Simulation summary

Compound	Case	Theory	Remark	Additional s electron count in the atom's sphere compared with its defect-free value
indium zinc oxide (amorphous, 1 In per 3 Zn)	In atom (with a share of the trapped electrons; neighbours O at 2.12, 2.23, 2.26, 2.26 and 2.45 Å; nearest metal In at 3.04 Å; 2.0 Å from the defect) at an O vacancy (charge 0; the missing O was bonded to 2 In and 2 Zn; nearest metals In at 1.5 Å, In at 2.0 Å, Zn at 2.5 Å, Zn at 2.9 Å and Zn at 3.0 Å)	r2SCAN meta-GGA	a learned potential made the glass; includes a lasting rearrangement of the glass	0.07
gallium zinc oxide (amorphous, 1 Ga per 1 Zn)	Zn atom (with a share of the trapped electrons; neighbours O at 1.95, 1.98 and 2.03 Å; nearest metal Zn at 2.48 Å; 2.08 Å from the defect) at an O vacancy (charge 0; the missing O was bonded to 1 Ga and 3 Zn; nearest metals Zn at 1.4 Å, Zn at 1.8 Å, Zn at 2.1 Å, Ga at 2.2 Å and Ga at 3.5 Å)	r2SCAN meta-GGA	a learned potential made the glass	0.04
amorphous In-Ga-Zn oxide (In:Ga:Zn = 2:1:1)	Ga atom (with a share of the trapped electrons; neighbours O at 1.86, 1.91 and 1.91 Å; nearest metal Ga at 2.41 Å; 1.0 Å from the defect) at an O vacancy with one H 2.2 Å away (charge -1; as H on metal; the missing O was bonded to 1 In and 2 Ga; the metals nearest to the vacant site are Ga at 1.0 Å, Ga at 1.8 Å, In at 2.7 Å, In at 3.0 Å and Zn at 3.4 Å)	r2SCAN meta-GGA	a learned potential made the glass; metals trap two of the electrons, and in HSE06 such forms are almost never as stable as charge +1	0.15
amorphous InGaZnO_x (In/Ga/Zn molar ratio 3/2/1)	In atom (with a share of the trapped electrons; neighbours O at 2.11, 2.22 and 2.25 Å; nearest metal In at 2.92 Å; 2.64 Å from the defect) at interstitial H (charge -1; as a hydroxyl; nearest metals Ga at 2.3 Å, Ga at 2.5 Å, In at 2.6 Å, In at 3.1 Å and In at 3.2 Å)	r2SCAN meta-GGA	a learned potential made the glass; metals trap two of the electrons, and in HSE06 such forms are almost never as stable as charge +1; includes a lasting rearrangement of the glass	0.21
indium gallium oxide (amorphous, 1 In per 5 Ga)	Ga atom (with a share of the trapped electrons; neighbours O at 1.87, 1.91 and 1.96 Å; nearest metal Ga at 2.66 Å; 1.73 Å from the defect) at an O vacancy (charge 0; the missing O was bonded to 1 In and 2 Ga; nearest metals Ga at 1.5 Å, Ga at 1.7 Å, In at 2.2 Å, Ga at 3.5 Å and Ga at 3.6 Å)	r2SCAN meta-GGA	a learned potential made the glass	0.06
indium gallium oxide (amorphous, 1 In per 2 Ga)	In atom (with a share of the trapped electrons; neighbours O at 2.14, 2.20, 2.28, 2.34, 2.53 and 2.62 Å; nearest metal In at 2.69 Å; 2.66 Å from the defect) at interstitial H (charge -1; as a hydroxyl; nearest metals Ga at 2.4 Å, Ga at 2.6 Å, In at 2.7 Å, Ga at 2.9 Å and In at 2.9 Å)	r2SCAN meta-GGA	a learned potential made the glass; metals trap two of the electrons, and in HSE06 such forms are almost never as stable as charge +1; includes a lasting rearrangement of the glass	0.09
gallium zinc oxide (amorphous, 2 Ga per 1 Zn)	Zn atom (with a share of the trapped electrons; neighbours O at 2.03, 2.06 and 2.44 Å; nearest metal Ga at 2.43 Å; 1.74 Å from the defect) at an O vacancy (charge 0; the missing O was bonded to 2 Ga and 1 Zn; nearest metals Ga at 1.7 Å, Zn at 1.7 Å, Ga at 2.4 Å, Ga at 3.2 Å and Ga at 3.5 Å)	r2SCAN meta-GGA	a learned potential made the glass	0.10
amorphous In-Zn oxide (In:Zn = 1:5)	Zn atom (with a share of the trapped electrons; neighbours O at 1.93, 1.99 and 2.00 Å; nearest metal Zn at 2.43 Å; 2.31 Å from the defect) at interstitial H (charge -1; as a hydroxyl; nearest metals Zn at 2.0 Å, Zn at 2.3 Å, Zn at 2.5 Å, Zn at 2.5 Å and Zn at 2.8 Å)	r2SCAN meta-GGA	a learned potential made the glass; it may ionize in a larger cell; metals trap two of the electrons, and in HSE06 such forms are almost never as stable as charge +1	0.06
amorphous InGaZnO_x (In/Ga/Zn molar ratio 10/1/1)	In atom (with a share of the trapped electrons; neighbours O at 2.08, 2.09 and 2.24 Å; nearest metal In at 2.92 Å; 1.36 Å from the defect) at an O vacancy (charge 0; the missing O was bonded to 4 In; nearest metals In at 1.4 Å, In at 2.1 Å, In at 2.2 Å, In at 2.5 Å and In at 3.8 Å)	r2SCAN meta-GGA	a learned potential made the glass; it may ionize in a larger cell	0.14
amorphous InGaZnO_x (In/Ga/Zn molar ratio 1/4/1)	Ga atom (with a share of the trapped electrons; neighbours O at 1.92, 2.01, 2.04 and 2.11 Å; nearest metal Zn at 2.73 Å; 1.56 Å from the defect) at an O vacancy (charge 0; the missing O was bonded to 2 Ga and 1 Zn; nearest metals Ga at 1.6 Å, Zn at 1.7 Å, Ga at 2.2 Å, Ga at 2.6 Å and In at 3.3 Å)	r2SCAN meta-GGA	a learned potential made the glass	0.12
amorphous InGaZnO_x (In/Ga/Zn molar ratio 1/3/6)	In atom (with a share of the trapped electrons; neighbours O at 2.13, 2.17, 2.27 and 2.36 Å; nearest metal Zn at 2.61 Å; 5.11 Å from the defect) at an O vacancy holding one H (charge -1; as H on metal; the missing O was bonded to 1 Ga and 2 Zn; nearest metals Ga at 1.8 Å, Zn at 1.9 Å, Zn at 2.5 Å, Ga at 2.9 Å and Zn at 3.4 Å)	r2SCAN meta-GGA	a learned potential made the glass; it may ionize in a larger cell; metals trap two of the electrons, and in HSE06 such forms are almost never as stable as charge +1	0.20
indium gallium oxide (amorphous, 2 In per 1 Ga)	In atom (with a share of the trapped electrons; neighbours O at 2.22, 2.26, 2.28 and 2.49 Å; nearest metal Ga at 2.80 Å; 2.67 Å from the defect) at interstitial H (charge -1; as a hydroxyl; nearest metals Ga at 2.5 Å, In at 2.7 Å, In at 2.8 Å, In at 3.0 Å and In at 3.1 Å)	r2SCAN meta-GGA	a learned potential made the glass; it may ionize in a larger cell; metals trap two of the electrons, and in HSE06 such forms are almost never as stable as charge +1; includes a lasting rearrangement of the glass	0.17
amorphous In-Ga-Zn oxide (In:Ga:Zn = 1:3:2)	Ga atom (with a share of the trapped electrons; neighbours O at 1.86, 1.87 and 1.89 Å; nearest metal In at 2.54 Å; 3.36 Å from the defect) at interstitial H (charge -1; as a hydroxyl; nearest metals Ga at 2.4 Å, Ga at 2.7 Å, Ga at 2.7 Å, In at 2.7 Å and In at 2.8 Å)	r2SCAN meta-GGA	a learned potential made the glass; metals trap two of the electrons, and in HSE06 such forms are almost never as stable as charge +1	0.06
amorphous In-Ga-Zn oxide (In:Ga:Zn = 2:1:3)	In atom (with a share of the trapped electrons; neighbours O at 2.06, 2.09, 2.14 and 2.24 Å; nearest metal Zn at 3.13 Å; 2.09 Å from the defect) at an O vacancy (charge 0; the missing O was bonded to 3 In and 1 Zn; nearest metals Zn at 1.9 Å, In at 1.9 Å, In at 2.1 Å, In at 2.3 Å and Ga at 3.3 Å)	r2SCAN meta-GGA	a learned potential made the glass	0.06
indium zinc oxide (amorphous, 1 In per 2 Zn)	In atom (with a share of the trapped electrons; neighbours O at 2.11, 2.21, 2.29 and 2.35 Å; nearest metal Zn at 2.64 Å; 1.54 Å from the defect) at an O vacancy (charge 0; the missing O was bonded to 2 In and 2 Zn; nearest metals In at 1.5 Å, Zn at 1.9 Å, Zn at 2.4 Å, In at 2.5 Å and Zn at 2.9 Å)	r2SCAN meta-GGA	a learned potential made the glass; includes a lasting rearrangement of the glass	0.17
amorphous InGaZnO_x (In/Ga/Zn molar ratio 2/3/1)	Ga atom (with a share of the trapped electrons; neighbours O at 1.86, 1.93 and 1.94 Å; nearest metal Ga at 2.49 Å; 3.1 Å from the defect) at interstitial H (charge -1; as a hydroxyl; nearest metals In at 2.3 Å, Ga at 2.5 Å, Ga at 2.6 Å, Ga at 2.7 Å and Zn at 3.0 Å)	r2SCAN meta-GGA	a learned potential made the glass; metals trap two of the electrons, and in HSE06 such forms are almost never as stable as charge +1; includes a lasting rearrangement of the glass	0.08
gallium zinc oxide (amorphous, 1 Ga per 5 Zn)	Zn atom (with a share of the trapped electrons; neighbours O at 1.95, 2.10 and 2.12 Å; nearest metal Zn at 2.51 Å; 2.79 Å from the defect) at interstitial H (charge -1; as a hydroxyl; nearest metals Zn at 2.4 Å, Zn at 2.4 Å, Zn at 2.5 Å, Ga at 2.6 Å and Zn at 2.8 Å)	r2SCAN meta-GGA	a learned potential made the glass; metals trap two of the electrons, and in HSE06 such forms are almost never as stable as charge +1	0.06
amorphous In-Ga-Zn oxide (In:Ga:Zn = 1:2:1)	Ga atom (with a share of the trapped electrons; neighbours O at 1.96, 1.98 and 2.01 Å; H at 1.76 Å; nearest metal Ga at 2.43 Å; 1.36 Å from the defect) at an O vacancy holding one H (charge -1; as H on metal; the missing O was bonded to 2 Ga and 1 Zn; nearest metals Ga at 1.4 Å, Ga at 2.1 Å, Zn at 2.6 Å, Ga at 2.9 Å and Ga at 3.1 Å)	r2SCAN meta-GGA	a learned potential made the glass; it may ionize in a larger cell; metals trap two of the electrons, and in HSE06 such forms are almost never as stable as charge +1	0.11
amorphous InGaZnO_x (In/Ga/Zn molar ratio 5/1/6)	Zn atom (with a share of the trapped electrons; neighbours O at 1.97, 1.98 and 2.06 Å; nearest metal In at 2.60 Å; 1.74 Å from the defect) at an O vacancy (charge 0; the missing O was bonded to 1 In and 2 Zn; nearest metals In at 1.3 Å, Zn at 1.7 Å, Zn at 2.7 Å, Zn at 2.8 Å and Zn at 3.2 Å)	r2SCAN meta-GGA	a learned potential made the glass; includes a lasting rearrangement of the glass	0.05
amorphous In-Ga-Zn oxide (In:Ga:Zn = 4:2:3)	In atom (with a share of the trapped electrons; neighbours O at 2.05, 2.16, 2.20, 2.31 and 2.42 Å; nearest metal Zn at 2.98 Å; 2.14 Å from the defect) at an O vacancy with one H 3.4 Å away (charge -1; as H on metal; the missing O was bonded to 1 In, 1 Ga and 2 Zn; the metals nearest to the vacant site are In at 1.4 Å, In at 2.1 Å, In at 2.1 Å, Zn at 3.0 Å and Ga at 3.4 Å)	r2SCAN meta-GGA	a learned potential made the glass; metals trap two of the electrons, and in HSE06 such forms are almost never as stable as charge +1	0.06